| Crystal | Symmetry | Functional | Result |
|---|---|---|---|
| Sc2Pd4GeSi | Amm2, #38 | r²SCAN | Ge 4p orbital occupancy per atom 3.0; centre of gravity of the occupied Ge 4p states with respect to the Fermi energy -3.87 eV; Si 3p orbital occupancy per atom 2.9; centre of gravity of the occupied Si 3p states with respect to the Fermi energy -4.02 eV |
| SrPt2In3 | Cmcm, #63 | r²SCAN | Pt 5d orbital occupancy per atom 9.1; centre of gravity of the occupied Pt 5d states with respect to the Fermi energy -3.45 eV; In 5s orbital occupancy per atom 1.2; centre of gravity of the occupied In 5s states with respect to the Fermi energy -6.05 eV; In 5p orbital occupancy per atom 2.2; centre of gravity of the occupied In 5p states with respect to the Fermi energy -3.36 eV |
| Zr2Ti4N3S3 | C2/c | r²SCAN | S 3p orbital occupancy per atom 4.6; centre of gravity of the occupied S 3p states with respect to the Fermi energy -5.36 eV |
| La2Ag3Zn4Ga | P-4m2, #115 | r²SCAN | Zn 3d orbital occupancy per atom 10; centre of gravity of the occupied Zn 3d states with respect to the Fermi energy -7.43 eV; Ga 4s orbital occupancy per atom 1.4; centre of gravity of the occupied Ga 4s states with respect to the Fermi energy -6.21 eV; Ga 4p orbital occupancy per atom 3.0; centre of gravity of the occupied Ga 4p states with respect to the Fermi energy -2.43 eV |
| Sb2(HPO3)3 | P-1 | r²SCAN | Sb 5s orbital occupancy per atom 1.6; occupied Sb 5s band center relative to the valence band maximum -5.84 eV; Sb 5p orbital occupancy per atom 1.4; occupied Sb 5p band center relative to the valence band maximum -4.38 eV; H 1s orbital occupancy per atom 1.0; occupied H 1s band center relative to the valence band maximum -4.52 eV |
| silicon(IV) oxide | Ima2, #46 | r²SCAN | Si 3p orbital occupancy per atom 0.9; occupied Si 3p band center relative to the valence band maximum -4.55 eV; O 2p orbital occupancy per atom 5.2; occupied O 2p band center relative to the valence band maximum -2.69 eV |
| CsSrCo2Br8 | P-1, #2 | r2SCAN+U+rVV10 | Cs 5p orbital occupancy per atom 6.0; occupied Cs 5p band center relative to the valence band maximum -6.75 eV; Co 3d orbital occupancy per atom 7.2; occupied Co 3d band center relative to the valence band maximum -3.27 eV; Br 4p orbital occupancy per atom 5.6; occupied Br 4p band center relative to the valence band maximum -1.49 eV |
| Ag14AlSn | Amm2, #38 | r²SCAN | Ag 4d orbital occupancy per atom 9.9; centre of gravity of the occupied Ag 4d states with respect to the Fermi energy -4.88 eV; Al 3p orbital occupancy per atom 2.6; centre of gravity of the occupied Al 3p states with respect to the Fermi energy -3.63 eV; Sn 5s orbital occupancy per atom 1.5; centre of gravity of the occupied Sn 5s states with respect to the Fermi energy -7.67 eV |